GGA-PBEsol gives InAu2Bi in Pm (at 2 GPa) a longest distance from Au to its first shell of neighbours of 3.265 Å and a change in volume of -2.139 %.

GGA-PBEsol predicts that the Sc-Cu-Pd compound Sc₂CuPd in Fm3̄m, cubic has a density of states within about 0.2 eV of the Fermi level of 0.731 states/eV per atom, a mean Fermi velocity of 4.900 10⁵ m/s, a Drude plasma energy (mean over directions) of 5.614 eV and a resistivity times mean free path, ρλ (mean over directions) of 8.544 10⁻¹⁶ Ω m².